{"formula": "AgAu₅", "sg": "Amm2, no. 38", "xc": "HSE06", "remark": "doubtful", "D(E) averaged from about 0.4 eV below to about 0.4 eV above EF [states/eV per atom]": 0.258}
{"formula": "Cu₃La₂Pd", "sg": "Fmmm, no. 69", "xc": "r2SCAN+SOC", "D(E) averaged from about 0.4 eV below to about 0.4 eV above EF [states/eV per atom]": 0.593}
{"formula": "FeHf₂Ir", "sg": "P4/mmm, no. 123", "xc": "PBEsol", "D(E) averaged from about 0.4 eV below to about 0.4 eV above EF [states/eV per atom]": 0.610, "spin polarisation of the electronic states near the Fermi level [%]": 33.18, "largest on-site spin moment [μ_B]": 1.036}
{"formula": "Cu₆LaNi₆", "sg": "C2/m, no. 12", "case": "neutral Cu vacancy (site 3 of 3), supercell size: 26 atoms", "xc": "BEEF-vdW", "D(E) averaged from about 0.4 eV below to about 0.4 eV above EF [states/eV per atom]": 0.847}